First-principles data

Crystal	Symmetry	Case	Functional	Result	observed
rhombohedral Ba3V2O8 (barium orthovanadate)	R-3m	Mg-for-vanadium substitution, site fraction 1/4	hybrid DFT (HSE06)	length of lattice vector a 5.901 Å; lattice constant c 21.47 Å; doped-site bond distance d_avg, averaged over the 4 nearest neighbours 1.955 Å; ΔV/V (per-atom volumes) 2.498 %	-
cubic TiMg7H16	Fm-3m	-	DFT (r2SCAN)	length of lattice vector a 9.353 Å	-
tetragonal Zn2ScLa	P4/mmm	Ca-for-La substitution, site fraction 1/8	DFT (r2SCAN)	length of lattice vector a 3.492 Å; lattice constant c 7.225 Å; doped-site bond distance d_avg, averaged over the 14 nearest neighbours 3.378 Å; ΔV/V (per-atom volumes) -0.368 %	-
Ru2Al3	I4/mmm	Mo substituting for Al (next to 6 Al and 8 Ru), 1 in 15	DFT-PBEsol	length of lattice vector a 3.072 Å; lattice constant c 14.37 Å; doped-site bond distance d_avg, averaged over the 14 nearest neighbours 2.794 Å; ΔV/V (per-atom volumes) 0.776 %	-
triclinic MoSCl3	P-1	Se-for-Cl substitution (site 2 of 3), site fraction 1/24	r2SCAN+D3(BJ)	length of lattice vector a 6.403 Å; b-axis lattice constant 8.776 Å; lattice constant c 9.641 Å; doped-site bond distance d_avg, averaged over the 2 nearest neighbours 2.455 Å; ΔV/V (per-atom volumes) -0.034 %	-
hexagonal NbB2 (niobium diboride)	P63/mmc	-	DFT (r2SCAN)	length of lattice vector a 3.053 Å; lattice constant c 14.67 Å; calculated density 6.422 g/cc; mean distance to the closest neighbouring atom 1.960 Å; average distance from B to its 3 nearest neighbors 1.807 Å	NbB2 (ε, hexagonal, P6/mmm): density 7 g/cm³ (theoretical density)
tetragonal YMg6Ca	P4/mmm	-	DFT (r2SCAN)	length of lattice vector a 6.686 Å; lattice constant c 4.672 Å	-
monoclinic Fr2GeAs2	C2/c	-	DFT (r2SCAN)	length of lattice vector a 10.28 Å; b-axis lattice constant 14.98 Å; lattice constant c 6.674 Å	-